Simulation summary

According to DFT-HSE06, O interstitial in amorphous In-Ga-Zn-O (In:Ga:Zn = 3:2:1) (at a site where it rests at charge 0 as a peroxide ion, with O bonded to In at 2.11 Å, In at 2.34 Å, In at 2.56 Å, and O bonded to In at 2.17 Å, In at 2.26 Å, In at 2.31 Å, Fermi level at the conduction band minimum, against ½O2) (remark: a learned potential made the glass; not checked against measurements, and a related check on crystals missed; a single hole may be bound too weakly; one site in one model; includes a lasting rearrangement of the glass) has a formation energy in charge state -1 of 0.40 eV. According to DD-RSH-CAM, vanadium substituting for Si in zirconium(IV) silicate (#141) (remark: the carriers may be the host's own; a charge may not be stable; this method missed its lab check) has a lowest stable defect charge state of -3 e. At the rev-vdW-DF2 level, the reaction Ru(acac)2(CO)2* + O* → Ru(CH3C(O)CHC(CH2)O)(acac)(CO)2* + OH* on Ru(10-11) (acac: acetylacetonate) (remark: this method missed its lab check) shows an activation energy relative to the separately adsorbed reactants of 1.19 eV. According to r²SCAN+rVV10, polar orthorhombic (Pca21) HfO2 with N on 1.56% of the anion sites and H on 1.56% of the anion sites (cell and ions relaxed to zero stress, Hf32O62NH cell, single-domain state, 1 along the long axis, 3 along P measured from the fluorite phase) (remark: not checked against measurements) has a piezoelectric coefficient d33 of -1.6 pm/V, a piezoelectric coefficient d31 of -2.4 pm/V, a piezoelectric coefficient d32 of -2.0 pm/V, a piezoelectric coefficient d15 of -2.2 pm/V, a piezoelectric coefficient d24 of 6.2 pm/V and a film piezoelectric modulus d33,f under substrate clamping, along c of -2.94 pm/V. According to DFT-r2SCAN, an O atom (of a hydroxyl; neighbours Zn at 1.98 Å (which has 4 O), In at 2.23 Å (6 O); H at 0.980 Å; 0.98 Å from the defect) at interstitial H (charge -1; as a hydroxyl; nearest metals Zn at 2.4 Å, Zn at 2.5 Å, In at 2.7 Å, In at 3.0 Å and Zn at 3.1 Å) in In-Ga-Zn oxide (amorphous, 5:1:3 metal atomic ratio) (remark: not checked against measurements; a learned potential made the glass; it may ionize in a larger cell; metals trap two of the electrons, and in HSE06 such forms are almost never as stable as charge +1; without the cell's charged background, about 0.2 eV higher per unit of positive charge; with the core hole its sign may differ) has an initial-state O 1s core-level binding energy shift relative to the O average in the defect-free film of 0.24 eV and an O 1s binding energy shift in the initial-state approximation, relative to the same atom without the defect of 0.54 eV. According to HSE06+D3(BJ)//r²SCAN+rVV10, a 4-atom titanium nucleus on the clean GaN(10-10) surface (most stable cluster geometry obtained, surface reaction not included) (remark: the same calculation in r2SCAN+rVV10 missed its lab check; the intact adatom is only metastable; rests on an intact structure that is metastable against reacting with the surface; the flat form isn't level) has an energy gain per atom on clustering of isolated adatoms (positive if clustering is favorable) of 0.06 eV. At the DFT-r2SCAN level, an In atom (bonded to 5 O; to 6 O without the defect; 3.87 Å from the defect) at interstitial H (charge -1; as H on metal; nearest metals In at 1.8 Å, In at 2.0 Å, Ga at 2.9 Å, In at 3.1 Å and In at 3.3 Å) in amorphous In-Ga mixed oxide with a molar In-to-Ga ratio of 3:1 (remark: such values missed their lab check, which had only other elements; a learned potential made the glass; usually not the lowest form at this charge) shows a quadrupole coupling constant C_Q of ¹¹⁵In of -240 MHz and an electric-field-gradient (EFG) asymmetry η of 0.60. According to RPBE//rev-vdW-DF2, the reaction Mo(CO)2* → Mo(CO)* + CO* on Mo(110) precovered with 11.6 C per nm² (1.12 nm² cell) (remark: this method puts whole depositions too far uphill; the surface itself rearranges; the layer rearranges into a lower form than its reference; the layer has a lower arrangement that the search missed; the search may have missed a lower arrangement of the layer; may include a further rebuilding of the surface) has a reaction energy relative to isolated adsorbed species, without coadsorbate interactions of 0.29 eV. At the LAK on r²SCAN geometries level, an In atom (bonded to 6 O at 2.13 to 2.28 Å) in amorphous In-Ga-Zn oxide (In:Ga:Zn = 2:1:2) (defect-free, quenched sample 6) (remark: such values missed their lab check, which had only other elements; a learned potential made the glass) shows a quadrupole coupling constant C_Q of ¹¹⁵In of -99 MHz. At the DFT-PBEsol level, the band of the bend of OH bonded to Hf and Si (mixed with the Si-O stretch of O bonded to Hf and Si; the higher in wavenumber of 2 such; one mode per cell) at the reacting site after the step O-H* + HfCl4 → O-HfCl3* + HCl on α-quartz SiO2(10-10) with 7.6 vicinal silanols per nm² (1.3 nm² cell) (remark: not checked against measurements; the product may have lower forms) shows an IR intensity per cell from the dynamic dipole normal to the surface of 200 km/mol. At the r²SCAN ΔSCF on r²SCAN+rVV10 geometries level, a Hf atom (bonded to 4 N, and to O of the surface) of intact adsorbed Hf(NMe2)4 on bare bixbyite In2O3(111) (coverage 0.56 per nm²) (remark: not checked against measurements; less sure for a transition metal in a compound) shows a Hf 4f7/2 binding energy shift relative to Hf bonded to 4 N in gas-phase Hf(NMe2)4 of 0.76 eV, an initial-state contribution to the Hf 4f7/2 core-level shift relative to Hf bonded to 4 N in gaseous Hf(NMe2)4 of 1.75 eV and a final-state effect on the Hf 4f7/2 core-level binding-energy shift relative to Hf bonded to 4 N in gas-phase tetrakis(dimethylamido)hafnium (TDMAH) of -0.99 eV. According to rev-vdW-DF2 on r²SCAN+rVV10 geometries, the reaction Y-O + NH3 → Y-NH2 + H-O of one molecule with one Y-O bond in amorphous Y2O3 network (at one 2.12 Å bond chosen for a low-lying TS, where the attacked Y has 5 O neighbors and the leaving O has 4 Y, at 96°, 98° and 160° to the bond) (remark: not checked against measurements; a learned potential made the glass; other bonds change too; the search is unsure in glasses with a metal) has a pre-reactive complex energy relative to the separated reactants (free molecule and empty glass) of -0.15 eV.